Computed values

When the reaction O-Fe(iPr-amd)* + H2O → O-Fe(OH)* + HiPr-amd (co-reactant's ligand exchange; following O-H* + Fe(iPr-amd)2 → O-Fe(iPr-amd)* + HiPr-amd; the grafted Fe is bonded to one O and one OH of the surface; iPr-amd = N,N'-diisopropylacetamidinato) on α-cristobalite SiO2(101) with 4.9 single silanols per nm² (1.63 nm² cell) is calculated with RPBE//r2SCAN+rVV10 (remark: r2SCAN+rVV10 missed its lab check on barriers; a higher saddle may lie on the way; a lower path may exist), the activation barrier from the adsorbed state is 0.56 eV, the transition state energy with respect to the isolated reactants is 0.15 eV, the reverse activation energy from the adsorbed products is 0.90 eV and the Ea,overall incl. desorption (largest energy increase from any state to a later one) is 0.56 eV.